Simulation summary

[GGA-PBEsol] orthorhombic intermetallic RuIrCo₃(010) surface [Imm2, no. 44], 3.5 Å thick film: specific surface energy = 3.02 J/m2
[HISS] KNaTl2O2 [Cm], (010) surface, 5.3 Å film (remark: doubtful: it includes the strain energy of another functional's geometry): specific surface energy = 0.35 J/m2
[HSE] monoclinic SrSbS₂I(110) surface [P2₁/m, no. 11], 16.8 Å thick film (remark: doubtful: the cells may differ in a second way, such as a distortion that only some of them made, so their differences needn't come from the stated change): specific surface energy = 0.10 J/m2
[vdW-DF2] trigonal titanium bismuth nitride (Ti₆Bi₂N) [P-3m1, no. 164], (0001) slab, 9.6 Å thick film (remark: doubtful: it includes the strain energy of another functional's geometry): specific surface energy = 1.14 J/m2
[MS0] tetragonal lanthanum silver oxide (LaAgO) [P4/nmm, no. 129], (100) slab, 8.0 Å thick film (remark: doubtful: it includes the strain energy of another functional's geometry): specific surface energy = 0.65 J/m2
[HSE] Ag3Cu4 [I4/mmm], (100) surface, 7.1 Å film (remark: doubtful: it includes the strain energy of another functional's geometry): specific surface energy = 1.12 J/m2
[r²SCAN] orthorhombic La₂STe₂(110) surface [Cmc2₁, no. 36], 8.7 Å thick film: specific surface energy = 0.67 J/m2
[GGA-PBEsol] orthorhombic intermetallic Zr₅In(010) surface [Cmmm, no. 65], 6.8 Å thick film: specific surface energy = 1.85 J/m2